Crystal	System	Functional	Remark	Result
Ga₂O₃ in the amorphous phase	Ga atom (with a share of the trapped electrons; neighbours O at 1.85, 1.93 and 1.99 Å; nearest metal Ga at 2.47 Å; 1.46 Å from the defect) at an O vacancy holding one H (charge -1; as H on metal; the missing O was bonded to 4 Ga; nearest metals Ga at 1.2 Å, Ga at 1.5 Å, Ga at 3.2 Å, Ga at 3.4 Å and Ga at 3.4 Å)	LAK on r²SCAN geometries	such values missed their lab check; a learned potential made the glass; metals trap two of the electrons, and in HSE06 such forms are almost never as stable as charge +1	gallium-71 quadrupolar coupling C_Q 25.9 MHz; quadrupole asymmetry parameter η 0.48
amorphous InGaZnO4	Ga atom (with a share of the trapped electrons; neighbours O at 1.86, 1.89 and 1.96 Å; nearest metal In at 2.74 Å; 2.82 Å from the defect) at interstitial H (charge -1; as a hydroxyl; nearest metals Ga at 2.5 Å, Ga at 2.7 Å, In at 2.7 Å, Zn at 2.7 Å and Ga at 2.8 Å)	r²SCAN	such values missed their lab check; a learned potential made the glass; it may ionize in a larger cell; metals trap two of the electrons, and in HSE06 such forms are almost never as stable as charge +1; includes a lasting rearrangement of the glass	gallium-71 quadrupolar coupling C_Q -17.5 MHz; quadrupole asymmetry parameter η 0.70
amorphous phase of In-Ga-Zn-O with 3:1:2 cation stoichiometry	Ga atom (bonded to 4 O at 1.84 to 1.91 Å), sample 2, generated by quenching, no defect introduced	r²SCAN	such values missed their lab check; a learned potential made the glass	gallium-71 quadrupolar coupling C_Q 28.4 MHz; quadrupole asymmetry parameter η 0.57
amorphous In-Ga-Zn oxide (In:Ga:Zn = 1:3:2)	Ga atom (bonded to 5 O; to 4 O without the defect; 3.64 Å from the defect) at an O vacancy (charge 0; the missing O was bonded to 2 In and 1 Ga; nearest metals Ga at 1.6 Å, In at 1.7 Å, In at 2.2 Å, Zn at 2.7 Å and Ga at 2.7 Å)	HSE06 on r²SCAN geometries	such values missed their lab check; a learned potential made the glass	gallium-71 quadrupolar coupling C_Q 26.5 MHz
amorphous GaZnO_x (Ga/Zn = 2/1)	Ga atom (bonded to 5 O at 1.87 to 2.07 Å), sample 1, generated by quenching, no defect introduced	HSE06 on r²SCAN geometries	such values missed their lab check; a learned potential made the glass	gallium-71 quadrupolar coupling C_Q -9.6 MHz